Simulation summary

PBEsol+DMFT run on Ba₂CuO₃ (No. 71) finished: max. long-lived d moment (PM state) = 0.053 Bohr magnetons, largest equal-time local magnetic moment of any d shell = 0.689 Bohr magnetons
PBEsol+DMFT run on Co₉PdB₄P₂ (No. 12), dopants far apart finished: max. long-lived d moment (PM state) = 0.305 Bohr magnetons, largest equal-time local magnetic moment of any d shell = 1.450 Bohr magnetons
PBEsol+DMFT run on MnPt₄Pd₃ (No. 139) finished: max. long-lived d moment (PM state) = 3.966 Bohr magnetons, largest equal-time local magnetic moment of any d shell = 4.074 Bohr magnetons
PBEsol+DMFT run on CoPtNi₂ (No. 123), neutral Ni-on-Pt antisite, periodic cell with 32 atoms finished: max. long-lived d moment (PM state) = 1.555 Bohr magnetons, largest equal-time local magnetic moment of any d shell = 1.873 Bohr magnetons